Zr3GaN2 [P6_3/mmc]
functional: r²SCAN
formation energy: -1.5 eV per atom

WFe2O6 [P4_2/mnm]
functional: r²SCAN
bulk modulus: 207 GPa

AlFe3Sc2 [P6_3/mmc], (0001)-oriented surface
functional: r²SCAN
remark: on (0001), O next to Al and Sc, H to Fe
energy of H2O's fragments side by side in r2SCAN: -2.90 eV

Gd11BiAl20O48 [F222], (100) surface
functional: r²SCAN
surface energy: 1.6 J/m²

Ni2Ge3O8 [C2/m]
functional: r²SCAN
formation energy: -1.6 eV per atom

Sn2Bi2S5 [P-3m1]
functional: G0W0 from r²SCAN (with r²SCAN's spin-orbit coupling added)
calculated least direct gap by G0W0 with spin-orbit coupling: 0.65 eV
calculated excess of the least direct gap over the band gap by G0W0 with spin-orbit coupling: 0.23 eV

W7Mo [Im-3m], dilute Si solute
functional: r²SCAN
heat of solution of Si: 0.24 eV
heat of solution of Si at saturation: 1.51 eV
change of volume by one atom of Si: -3.4 Å³

Ta4Cu3 [P6/mmm], (20-21) surface
functional: r²SCAN
work function: 4.1 eV

ZrMgO3 [R-3]
functional: HSE
calculated least direct gap: 6.25 eV

CaBi2 [Cmcm], (010) surface
functional: r²SCAN+rVV10
work function: 3.6 eV

RhSbAs [P2_1/c]
functional: r²SCAN+rVV10
calculated band gap: 0.4 eV
lab value: band gap 0.4 eV (ceramic, 300 to 500 K, approximate thermal gap, sintered sample, resistivity vs temperature)

Cd2MgO3 [Cmc2_1]
functional: r²SCAN
magnetic moment: 0.0 μB per atom

Sn2Sc6O [P-3m1]
functional: r²SCAN+rVV10
shear modulus: 51 GPa
Young's modulus: 129 GPa

Sn8Ga7Pt8Re [F-43m], no spin
functional: r²SCAN
formation energy: -0.4 eV per atom

Ni7CuS16 [P-1]
functional: HSEsol
volume: 15 Å³ per atom

Ag2Te3S [P2_1/c]
functional: HSE
calculated least direct gap: 0.98 eV
calculated band gap with spin-orbit coupling: 0.91 eV
density: 5.45 g/cm³
energy above competing phases: 44 meV/atom

Ag3PmTe3 [R-3]
functional: r²SCAN+rVV10
shear modulus: 14 GPa
Young's modulus: 39 GPa

WSrN3 [C2/c]
functional: HSE
calculated least direct gap: 2.12 eV
calculated band gap with spin-orbit coupling: 2.10 eV

Ga2Sr3O6 [P2_1/c]
functional: a search for surface states (r²SCAN)
remark: may differ on a face or cut of like energy
calculated part of the gap that surface states fill: 0.16 eV
calculated reach of filled surface states into the gap: 0.12 eV
calculated reach of empty surface states into the gap: 0.04 eV

GeSb4Se7 [P-3m1]
functional: r²SCAN+rVV10
formation energy: -0.3 eV per atom

Ni3B [Pnma], interstitial Cu
functional: r²SCAN
remark: with one B atom pushed out of its site, with the framework broken
binding energy of one added Cu atom: -2.91 eV

Cd2Pb2As3P [C2]
functional: r²SCAN+rVV10
calculated band gap: 0.0 eV

Co8InO16P3F4 [P1]
functional: r²SCAN+U
volume: 12 Å³ per atom

Ti3SbH [Pm-3m]
functional: GGA-PBEsol
magnetic moment: 0.0 μB per atom

Mn3Al9Si [P63/mmc], (10-11) surface
functional: r²SCAN
surface energy: 1.5 J/m²

BiAgBa [P6_3/mmc]
functional: r²SCAN
magnetic moment: 0.0 μB per atom

ZnHgSeS [R3m]
functional: r²SCAN+rVV10
volume: 24 Å³ per atom

Cr7Ti6 [R-3m]
functional: GGA-PBEsol
density: 6.15 g/cm³
energy above competing phases: 58 meV/atom
states at Fermi level: 0.96 per eV per atom

Dy2MgSi2 [P4/mbm], (110) surface
functional: r²SCAN
work function: 3.4 eV

MoNbS4 [P-6m2]
functional: rev-vdW-DF2
magnetic moment: 0.0 μB per atom

Ni2Te [Cmcm]
functional: r²SCAN+rVV10
exfoliation energy: 29.37 meV/Å²

Zr5Si3N [P6_3/mcm], (10-12)-oriented surface
functional: r²SCAN
surface energy: 2.0 J/m²